DFT results

crystal & method & remark & result \\
\hline
bcc Na (100)/cubic LaSe (100) & r²SCAN+rVV10 & - & ideal work of separation (W_sep) 0.569 J/m^2; d_min (film–substrate) 2.85 Å; contact potential difference 0.349 eV \\
tetragonal MnIr (112)/α-BaCu2S2 (100) & r²SCAN+rVV10 & this method failed a lab check: work of separation & ideal work of separation (W_sep) 2.69 J/m^2 \\
double perovskite Ca3WO6 (010)/cubic Ge (110), fit 3 & r²SCAN+rVV10 & - & ideal work of separation (W_sep) 1.28 J/m^2; d_min (film–substrate) 1.88 Å; interfacial dipole shift -1.66 eV \\
orthorhombic PtSi (101)/cubic SrTiO3 (110) & r²SCAN+rVV10 & this method failed a lab check: work of separation & ideal work of separation (W_sep) 1.08 J/m^2 \\
Im-3m Li(110) on Pm-3m NdZn(110) & r²SCAN+rVV10 & - & ideal work of separation (W_sep) 1.32 J/m^2; d_min (film–substrate) 2.69 Å; contact potential difference -0.00571 eV \\
cubic BaO (100)/cubic ZrO2 (110) & r²SCAN+rVV10 & - & ideal work of separation (W_sep) 1.42 J/m^2; d_min (film–substrate) 2.04 Å; interfacial dipole shift -2.04 eV \\
tetragonal MnPd (001)/fcc Au (100) & r²SCAN+rVV10 & - & ideal work of separation (W_sep) 3.83 J/m^2; d_min (film–substrate) 2.75 Å; contact potential difference -0.876 eV \\
cubic CdSe (100)/orthorhombic CuSbS2 (001) & r²SCAN+rVV10 & - & ideal work of separation (W_sep) 0.468 J/m^2; d_min (film–substrate) 2.62 Å; interfacial dipole shift 0.636 eV \\